{"compound": "TiN(100) (clean surface)", "system": "Mo(CO)6 adsorbed on a full inhibitor layer of thiophene (bound by thiophene → C4H3S* + ½ H2; 3.9 per nm²), less one molecule per cell,, in-plane cell area 1.78 nm²", "method": "rev-vdW-DF2//r2SCAN+rVV10", "remark": "not checked against measurements", "energy change on adsorption of the intact molecule (negative if bound) [eV]": -0.77}
{"compound": "amorphous HfO2 surface with an OH density of 6.7 nm⁻²", "system": "diethylzinc adsorbed on a full inhibitor layer of (dimethylamino)trimethylsilane (bound by SiMe3(NMe2) + H* → SiC3H9* + C2H7N; 2.5 per nm²), less one molecule per cell,, in-plane cell area 1.19 nm²", "method": "r2SCAN+rVV10", "remark": "not checked against measurements; one patch of a glass that a learned potential made", "energy change on adsorption of the intact molecule (negative if bound) [eV]": -0.98}
{"compound": "bare Ru(0001)", "system": "tetrakis(dimethylamido)hafnium adsorbed on a full inhibitor layer of chlorotrimethylsilane (bound by SiMe3Cl → SiC3H8Cl* + ½ H2; 2.5 per nm²), less one molecule per cell,, 1.57 nm² cell", "method": "optB88-vdW//r2SCAN+rVV10", "remark": "not checked against measurements; the inhibitors move aside, over an unknown barrier", "energy change on adsorption of the intact molecule (negative if bound) [eV]": -2.05}
{"compound": "bare W(110)", "system": "MoCl5 adsorbed on a full inhibitor layer of butanethiol (bound by BuSH → C4H9S* + ½ H2; 6.1 per nm²), 1.48 nm² cell", "method": "r2SCAN+rVV10", "remark": "not checked against measurements; the adsorbed precursor is ionized, so this holds only at about one per cell", "energy change on adsorption of the intact molecule (negative if bound) [eV]": -1.62}
{"compound": "a-SiO2/O-Ru(EtCp)* with 4.1 OH nm⁻², formed via O-H* + Ru(EtCp)(NC4H4) → O-Ru(EtCp)* + pyrrole", "system": "H2 adsorbed, in-plane cell area 1.45 nm²", "method": "HSE06-D3(BJ)//r2SCAN+rVV10", "remark": "not checked against measurements; one patch of a glass that a learned potential made; the precursor's own reaction is doubtful; the slab has a lower form", "energy change on adsorption of the intact molecule (negative if bound) [eV]": -0.43}
{"compound": "Cu (111), bare", "system": "tricarbonyl(trimethylenemethane)ruthenium adsorbed on a full inhibitor layer of 1,3-diisopropylimidazol-2-ylidene (bound by IiPr → IiPr*; 1.3 per nm²), in-plane cell area 1.48 nm²", "method": "optB88-vdW//r2SCAN+rVV10", "remark": "not checked against measurements", "energy change on adsorption of the intact molecule (negative if bound) [eV]": -0.64}
{"compound": "O-precovered Mo(110) (θ = 0.5 ML, threefold hollows, 2×1 structure)", "system": "tetrakis(dimethylamido)hafnium adsorbed on a full inhibitor layer of (dimethylamino)trimethylsilane (bound by SiMe3(NMe2) → SiC3H9* + C2H6N*; 1.1 per nm²), in-plane cell area 1.82 nm²", "method": "rev-vdW-DF2//r2SCAN+rVV10", "remark": "not checked against measurements; it binds more strongly between the inhibitors", "energy change on adsorption of the intact molecule (negative if bound) [eV]": -0.73}